Simulation summary

compound & system & method & remark & result \\
\hline
gaseous SeH(NCO) & name: hydrido(isocyanato)selenium & B2GP-PLYP-D3(BJ)//ωB97X-D3(BJ) & not checked against measurements & vertical ionization potential 9.24 eV; adiabatic ionization energy (AIE) 9.09 eV; adiabatic electron affinity E$_{ea}$ 1.55 eV; negative-ion vertical detachment energy 3.55 eV \\
gaseous n-C3F7OCH3 & name: heptafluoropropyl methyl ether & r²SCAN-D4//ωB97X-D3(BJ) & this method's mean absolute error is over its lab check's limit & vertical ionization potential 11.48 eV \\
gaseous AlCl(NHMe) & name: chloro(methylamido)aluminium & PBE0-D3(BJ)//ωB97X-D3(BJ) & not checked against measurements & vertical ionization potential 8.25 eV; adiabatic ionization energy (AIE) 7.28 eV; EA (vertical) 1.15 eV; adiabatic electron affinity E$_{ea}$ 1.62 eV; negative-ion vertical detachment energy 2.08 eV \\
gaseous ZnEt(SiMe3) & name: ethyl(trimethylsilyl)zinc & ωB97M-V//ωB97X-D3(BJ) & not checked against measurements & vertical ionization potential 8.03 eV; adiabatic ionization energy (AIE) 7.48 eV \\